First-principles data

When the etch step (*O)2(*SiF)SiF + HF(g) → (*O)2SiF2 + *SiHF (HF breaking the Si-Si dimer bond; O inserted in two of its back bonds) on F-terminated Si(100)-(2×1) (one F per dimer atom) (1.18 nm² surface cell) is calculated with r²SCAN+rVV10, the vibrational zero-point correction to ΔE‡ with respect to the pre-reaction adsorption complex is -0.12 eV, the ΔZPE (separated reactants → TS) is -0.06 eV, the ΔE_ZPE of adsorption into the pre-reaction state is 0.07 eV and the ZPE correction to ΔE_rxn (product relative to separated reactants) is 0.05 eV.

We ran r²SCAN+rVV10 on the reaction O-Si(SiCl3)Cl2* + H2O + H2O → O-Si(SiCl3)Cl(OH)* + HCl + H2O (co-reactant's ligand exchange; following O-H* + Si2Cl6 → O-Si(SiCl3)Cl2* + HCl; the grafted Si is bonded to one O of the surface; SiCl3 = trichlorosilyl) on α-cristobalite SiO2(101) with 4.9 single silanols per nm² (1.63 nm² cell) and found that its ΔE_ZPE of the intrinsic activation barrier (adsorbed state → TS) is -0.04 eV, its ZPE(TS) − ZPE(separated reactants) is 0.16 eV, its zero-point correction to the co-adsorption energy of both molecules before reaction is 0.20 eV and its zero-point vibrational energy (ZPVE) correction to the reaction energy between separated reactants and separated products is -0.05 eV.